Within r²SCAN on HSE06 geometries, chlorine incorporated on the oxygen sublattice (ClO) in C-type Y2O3 (charge -1, spin 1, about C1 symmetry, nucleus: Cl with 4 Y at 2.54 to 2.75 Å and 2 O at 2.90 Å, part of the defect, 2.66 Å from the atom with the most spin) (remark: the isotropic part lacks core polarization; in a test radical the isotropic part was over 25% off the all-electron value) is found to have an isotropic ³⁵Cl hyperfine coupling a of 6.55 MHz and an axial ³⁵Cl hyperfine coupling b (A∥ = a + 2b) of 0.39 MHz.
(001)-oriented polar orthorhombic Hf0.5Zr0.5O2 (space group Pca2_1) between short-circuited (110)-oriented niobium electrodes (8 cation planes thick, ordered alloy, bcc Nb strained to fit the film, abrupt single-domain model, polarization counted from cubic fluorite, polarized from bottom to top, with one O moved from the film's outermost layer into the electrode at the top interface, one per 79 Å², neutral cell) was studied in LDA on r²SCAN+rVV10 geometries (remark: the same calculation in r2SCAN+rVV10 missed its lab check), where its energy to move that O into the electrode equals 0.56 eV.
Within r²SCAN+rVV10, the reaction O-P(NMe2)2* + H2O → O-P(NMe2)(OH)* + HNMe2 (co-reactant's ligand exchange; following O-H* + P(NMe2)3 → O-P(NMe2)2* + HNMe2; the grafted P is bonded to one O of the surface) on α-cristobalite SiO2(101) with 4.9 single silanols per nm² (1.63 nm² cell) (remark: so low a frequency is only rough) is found to have a lower bound on the transition state's imaginary frequency of 136 cm-1.
the reaction Rh(EtCp)(cod)* → Rh(cyclo[C(CHCH3)CHCHCHCH])(cod)* + H* on Rh(211) (cod: 1,5-cyclooctadiene) was studied in harmonic transition-state theory on rev-vdW-DF2 (remark: this method missed its lab check on barriers), where its log10 of the reaction probability per collision from the gas (300 °C) equals 0.0.
Within r²SCAN+rVV10, the reaction Si-H + H2 → Si-H + H2 of one molecule with one Si-H bond in silicon-rich hydrogenated amorphous silicon nitride (SiN:H) with 13% H (modelled as Si52N56H16) (at one 1.48 Å bond picked for a low product, with the attacked Si bonded to 2 H and 2 N, and the leaving H to 1 Si, at the transition state) (remark: the glass is a bond-switching model; other bonds change too) is found to have an imaginary wavenumber with the rest of the glass held still of 1275 cm-1, a distance from the attacked Si to the leaving H of 1.75 Å, a distance from the attacked Si to the molecule's attacking H of 1.79 Å, a distance from the molecule's attacking H to the transferred H of 1.02 Å and a distance from the leaving H to the transferred H of 1.07 Å.
The reaction Al* + 3 F* + 3 Hdmae(g) → Al vacancy + Al(dmae)3(g) + 3 HF(g) (dmae = 2-dimethylaminoethoxide) at a top Al atom (originally bonded to 3 F and 3 O) on fluorinated α-Al2O3(0001), with 10.2 F per nm² (in a rebuilt form of the surface, 1.37 nm² cell) was studied in RPBE//r²SCAN+rVV10 (remark: r2SCAN+rVV10 missed its lab check on which materials etch; the surface has many rebuilt forms, and lower ones may exist), where its overall reaction energy per atom removed equals 3.73 eV.
Within RPBE//rev-vdW-DF2, CCHCHCHCCHCHC* → CHCHCCHCHCHC* + C* on Pt(111) is found to have an activation barrier from the adsorbed reactant of 1.47 eV.
the reaction Ni(tmeda)Cl2* → Ni(CH3N(CH2)CH2CH2N(CH3)CH3)Cl2* + H* on Al/Ni-terminated NiAl(110) precovered with 7.3 CH3 per nm² (1.64 nm² cell, tmeda: tetramethylethylenediamine) was studied in harmonic transition-state theory on optB88-vdW//rev-vdW-DF2 (remark: the same calculation in rev-vdW-DF2 missed its lab check on clean surfaces' barriers; may be too fast, as any rise to the separated fragments isn't counted; further bonds break past the saddle), where its log10 of the forward rate constant in s⁻¹ (200 °C) equals 0.5, its log10 of the forward rate constant in s⁻¹ (300 °C) equals 2.7 and its log10 of the forward rate constant in s⁻¹ (400 °C) equals 4.3.
A Ga atom (bonded to 4 O; 3.88 Å from the defect) at interstitial H (charge -1; as H on metal; nearest metals Ga at 1.6 Å, In at 2.3 Å, In at 2.9 Å, In at 3.5 Å and In at 3.6 Å) in a-InGaO (In:Ga = 2:1) was studied in DFT-r2SCAN (remark: not checked against measurements; a learned potential made the glass; usually not the lowest form at this charge; includes a lasting rearrangement of the glass; without the cell's charged background, about 0.2 eV higher per unit of positive charge; with the core hole its sign may differ), where its initial-state Ga 1s binding-energy shift (relative to its element's mean in the defect-free film) equals 0.12 eV and its initial-state Ga 1s binding-energy shift (relative to the same atom without the defect) equals -0.04 eV.
Within r²SCAN+rVV10//rev-vdW-DF2, the reaction RuCp2(g) + 5/2 AlH(CH3)2(g) → RuAl(s) + 3/2 Al(CH3)3(g) + 7/2 CH3CCH(g) (remark: this method missed its lab check, putting depositions too far uphill) is found to have an electronic reaction energy of 2.22 eV, a reaction free energy with each gas at 1 bar (200 °C) of 0.83 eV, a reaction free energy with each gas at 1 bar (300 °C) of 0.52 eV and a reaction free energy with each gas at 1 bar (400 °C) of 0.22 eV.
A large single-layer 2D island on the (111) terrace of NiSi2 (CaF2-type, bulk-terminated, equilibrium shape at 0 K built from A steps (close-packed, square microfacet), B steps (close-packed, triangular microfacet) and open steps along [11-2]) was studied in r²SCAN+rVV10 on rescaled PBEsol geometries (remark: this method missed its lab check; not converged with the slab's thickness or the k-mesh), where its ratio of the island's greatest width to its least equals 1.15, its share of the island's perimeter (taken by the A step) equals 0.0 %, its share of the island's perimeter (taken by the B step) equals 97 % and its share of the island's perimeter (taken by the open step along [11-2]) equals 3 %.
Within DFT-HSE06, a complex of scandium incorporated on the silicon sublattice and beryllium incorporated on the silicon sublattice (ScSi–BeSi) in 4H-SiC (most stable geometry for each charge state) (remark: not checked against measurements) is found to have a transition level above valence band (0/-1) of 0.45 eV, a pressure coefficient of the transition level's height above the valence band (0/-1) of -20 meV/GPa and a pressure coefficient of the transition level's depth below the conduction band (0/-1) of 22 meV/GPa.
Within ωB97M-V with measured sublimation enthalpies, the reaction Ru(CH2CHCHCH2)(PhEt)(g) + 26/3 O3(g) → Ru(s) + 12 CO2(g) + 6 H2(g) + 2 H2O(g) (PhEt: ethylbenzene) (remark: this method missed its lab check) is found to have a reaction enthalpy at 298 K of -71.47 eV.
one Sc atom on free-standing monolayer 1H-MoSe2 with O in place of one Se of the upper face was studied in r²SCAN+rVV10 (remark: this method missed its lab check), where its binding energy (at its deepest site, against the free atom, positive if bound) equals 3.74 eV, its energy relative to the free atom (at the transition state for passing through) equals -0.96 eV, its energy relative to bulk Sc (at its deepest site) equals 0.45 eV, its energy relative to bulk Sc (at the transition state for passing through) equals 3.24 eV, its energy relative to an adatom on the pristine sheet (at its deepest site) equals -1.74 eV and its energy relative to an adatom on the pristine sheet (at the transition state for passing through) equals 1.05 eV.
Within r²SCAN molecular dynamics, one impact of a neutral 50 eV Ar atom on clean Si0.5Ge0.5(100)-p(2×2) surface with buckled dimers (incident at 30° from the normal, on a line that passes 1.60 Å from Ge 1.5 Å below the top and 0.75 Å from Ge 2.9 Å below the top, slab at 0 K) (remark: not checked against measurements; one trajectory, not a mean) is found to have a number of the slab's bonds left broken of 0.00.
Within HSE06 on r²SCAN geometries, an O atom (bonded to 2 In and 1 Ga; 3.05 Å from the defect) at an O vacancy holding one H (charge +1; as H on metal; the missing O was bonded to 2 In and 1 Ga; nearest metals In at 1.9 Å, In at 2.1 Å, Ga at 2.7 Å, Ga at 3.1 Å and Ga at 3.4 Å) in amorphous mixed oxide of indium, gallium and zinc in the atomic proportions 3:2:1 (remark: such values missed their lab check; a learned potential made the glass) is found to have a quadrupole coupling C_Q of ¹⁷O of 4.80 MHz.